First-principles data

compound & symmetry & case & method & remark & result \\
\hline
Sn$_{4}$Ge$_{5}$Si$_{7}$ & No. 156 & neutral Ge monovacancy (V$_\text{Ge}$) (site 5 of 5), supercell size: 48 atoms & r2SCAN & doubtful: the moment doesn't fit the electron count, so bands are partly filled on this k-mesh & total spin moment per cell 0.887 Bohr magnetons; highest spin magnetic moment among all atomic sites 0.198 Bohr magnetons \\
BiIn$_{2}$LaSe$_{4}$ & No. 10 & As-on-Se substitution (As$_\text{Se}$) (next to 2 Bi, 3 In and 1 La), site fraction 1/16 & LDA & doubtful & total spin moment per cell 0.198 Bohr magnetons; highest spin magnetic moment among all atomic sites 0.056 Bohr magnetons \\
Na4BrI3 & Pm-3m & Te substituting for I, 1 in 12 & BLYP & - & total spin moment per cell 0.997 Bohr magnetons; highest spin magnetic moment among all atomic sites 0.392 Bohr magnetons \\
VSnInBr$_{6}$ & No. 149 & Se-on-Br substitution (Se$_\text{Br}$), site fraction 1/18 & PBEsol & - & total spin moment per cell 5 Bohr magnetons; highest spin magnetic moment among all atomic sites 1.964 Bohr magnetons \\
Ag$_{2}$Rb$_{2}$GeS$_{4}$ & No. 15 & P-on-S substitution (P$_\text{S}$) (site 2 of 2), site fraction 1/16 & r2SCAN+D3(BJ)-ATM & - & total spin moment per cell 1 Bohr magnetons; highest spin magnetic moment among all atomic sites 0.330 Bohr magnetons \\
SnGe2SiSe8 & P2 & Sb substituting for Se (next to 1 Si and 1 Sn), 1 in 16 & r2SCAN+D3(BJ)-ATM & - & total spin moment per cell 1 Bohr magnetons; highest spin magnetic moment among all atomic sites 0.335 Bohr magnetons \\
Sc3VO7 & C2221 & Mo substituting for V, 1 in 4 & r2SCAN+rVV10 & - & total spin moment per cell 1 Bohr magnetons; highest spin magnetic moment among all atomic sites 0.443 Bohr magnetons \\
ZnCaAsH & No. 166 & neutral native Ca interstitial (Ca$_\text{i}$), supercell size: 56 atoms & PBEsol+D3(BJ) & doubtful & total spin moment per cell 0.499 Bohr magnetons; highest spin magnetic moment among all atomic sites 0.027 Bohr magnetons \\
K$_{2}$H$_{2}$AlOF$_{5}$ & No. 63 & Ge-on-Al substitution (Ge$_\text{Al}$), site fraction 1/4 & PBEsol & - & total spin moment per cell 1 Bohr magnetons; highest spin magnetic moment among all atomic sites 0.272 Bohr magnetons \\
LiMgBN2 & I-4m2 & neutral Mg vacancy, 45-atom cell & TASK & - & total spin moment per cell 2 Bohr magnetons; highest spin magnetic moment among all atomic sites 0.210 Bohr magnetons \\
GaIn$_{7}$P$_{5}$As$_{3}$ & No. 156 & neutral P monovacancy (V$_\text{P}$) (site 3 of 5), supercell size: 48 atoms & r2SCAN & doubtful: the moment doesn't fit the electron count, so bands are partly filled on this k-mesh & total spin moment per cell 0.875 Bohr magnetons; highest spin magnetic moment among all atomic sites 0.075 Bohr magnetons \\
ZnCd$_{4}$MgTe$_{6}$ & No. 156 & Sb-on-Te substitution (Sb$_\text{Te}$) (site 5 of 6), 16.7% Sb substitution & MS-PBEl & doubtful & total spin moment per cell 0.179 Bohr magnetons; highest spin magnetic moment among all atomic sites 0.059 Bohr magnetons \\
Y$_{4}$Ba$_{3}$O$_{9}$ & No. 146 & Ce-on-Y substitution (Ce$_\text{Y}$) (site 3 of 4), site fraction 1/8 & PBEsol & - & total spin moment per cell 1 Bohr magnetons; highest spin magnetic moment among all atomic sites 0.597 Bohr magnetons \\
BiInO$_{3}$ (bismuth indate) & No. 62 & Ti-on-In substitution (Ti$_\text{In}$), site fraction 1/8 & PBEsol & - & total spin moment per cell 0.999 Bohr magnetons; highest spin magnetic moment among all atomic sites 0.544 Bohr magnetons \\
VCu$_{3}$Se$_{2}$Te$_{2}$ & No. 35 & neutral Cu-on-Te antisite (Cu$_\text{Te}$), supercell size: 32 atoms & r2SCAN50 & - & total spin moment per cell 1 Bohr magnetons; highest spin magnetic moment among all atomic sites 1.726 Bohr magnetons \\
Ti$_{2}$ZrBa$_{3}$O$_{9}$ & No. 164 & neutral Zr-on-Ba antisite (Zr$_\text{Ba}$) (site 2 of 2), supercell size: 30 atoms & LDA & doubtful: the moment doesn't fit the electron count, so bands are partly filled on this k-mesh & total spin moment per cell 0.632 Bohr magnetons; highest spin magnetic moment among all atomic sites 0.199 Bohr magnetons \\
Ga$_{5}$InAs$_{3}$Sb$_{3}$ & No. 25 & neutral Sb monovacancy (V$_\text{Sb}$) (site 3 of 3), supercell size: 24 atoms & BLYP & doubtful & total spin moment per cell 0.324 Bohr magnetons; highest spin magnetic moment among all atomic sites 0.029 Bohr magnetons \\
ScSbO4 & C2/c & neutral Sc vacancy, 24-atom cell & AM05 & - & total spin moment per cell 3 Bohr magnetons; highest spin magnetic moment among all atomic sites 0.631 Bohr magnetons \\
InScN2 & Pmc21 & neutral In vacancy, 32-atom cell & LDA & - & total spin moment per cell 3 Bohr magnetons; highest spin magnetic moment among all atomic sites 0.590 Bohr magnetons \\
Ga$_{4}$P$_{3}$Sb & No. 121 & neutral P monovacancy (V$_\text{P}$) (site 1 of 2), supercell size: 32 atoms & r2SCAN & doubtful & total spin moment per cell 0.333 Bohr magnetons; highest spin magnetic moment among all atomic sites 0.044 Bohr magnetons \\
delafossite CuYO$_{2}$ & No. 166 & Si-on-O substitution (Si$_\text{O}$), 3.12% Si substitution & PBEsol & - & total spin moment per cell 2 Bohr magnetons; highest spin magnetic moment among all atomic sites 0.318 Bohr magnetons \\
UMoB4 & Cmmm & Ta substituting for U, 1 in 4 & r2SCAN & doubtful & total spin moment per cell 3.657 Bohr magnetons \\
alpha-B & R-3m & Be substituting for B (6-fold site), 1 in 48 & r2SCAN & - & total spin moment per cell 1 Bohr magnetons; highest spin magnetic moment among all atomic sites 0.252 Bohr magnetons \\
In$_{2}$S$_{2}$Se & No. 109 & P-on-S substitution (P$_\text{S}$), site fraction 1/16 & r2SCAN+D4 & - & total spin moment per cell 1 Bohr magnetons; highest spin magnetic moment among all atomic sites 0.452 Bohr magnetons \\
VTaCu$_{6}$Te$_{8}$ & No. 115 & neutral Ta-on-Te antisite (Ta$_\text{Te}$) (next to 3 Cu and 1 Ta), supercell size: 32 atoms & MS1 & - & total spin moment per cell 1 Bohr magnetons; highest spin magnetic moment among all atomic sites 0.524 Bohr magnetons \\
AuCs$_{4}$Br$_{3}$ & No. 65 & Te-on-Br substitution (Te$_\text{Br}$) (site 1 of 2), site fraction 1/12 & mBEEF & - & total spin moment per cell 1.002 Bohr magnetons; highest spin magnetic moment among all atomic sites 0.448 Bohr magnetons \\
Sr$_{2}$MgMoO$_{6}$ (strontium magnesium molybdate) & No. 2 & P-on-O substitution (P$_\text{O}$) (site 1 of 3), site fraction 1/18 & r2SCAN & - & total spin moment per cell 1 Bohr magnetons; highest spin magnetic moment among all atomic sites 0.480 Bohr magnetons \\
CaMg2MnSe4 & Fmmm & neutral Ca vacancy, 32-atom cell & r2SCAN & - & total spin moment per cell 0.000 Bohr magnetons; highest spin magnetic moment among all atomic sites 4.426 Bohr magnetons \\
rutile magnesium fluoride & - & Ag-on-Mg substitution (Ag$_\text{Mg}$), site fraction 1/8 & PBEsol & - & total spin moment per cell 1 Bohr magnetons; highest spin magnetic moment among all atomic sites 0.589 Bohr magnetons \\
Zn$_{5}$MgSSe$_{5}$ & No. 8 & neutral Zn monovacancy (V$_\text{Zn}$) (site 1 of 5), supercell size: 36 atoms & PBEsol & doubtful & total spin moment per cell 0.351 Bohr magnetons; highest spin magnetic moment among all atomic sites 0.056 Bohr magnetons \\
CoIrTiSi & No. 216 & Mg-on-Ti substitution (Mg$_\text{Ti}$), 25% Mg substitution & LDA & not the ground state; doubtful: the moment doesn't fit the electron count, so bands are partly filled on this k-mesh & total spin moment per cell 5.782 Bohr magnetons; highest spin magnetic moment among all atomic sites 1.118 Bohr magnetons \\
powellite (calcium molybdate) & - & Ir-on-Ca substitution (Ir$_\text{Ca}$), site fraction 1/8 & LDA & - & total spin moment per cell 3 Bohr magnetons; highest spin magnetic moment among all atomic sites 2.205 Bohr magnetons \\